HSE06 gives monoclinic Ba5 Bi2 Mg1 Sb2 in Cm, #8 a calculated Eg of 1.17 eV.

r2SCAN+U predicts that orthorhombic Fe1 Lu1 O3 in Cmcm, #63 has a magnetization M of 0.00 Bohr magnetons per atom. Measurements on Fe1 Lu1 O3 (orthoferrite, Pnma) find a saturation moment per atom of 0.0108 μB (in a saturating field, weak ferromagnetic moment of canted antiferromagnet).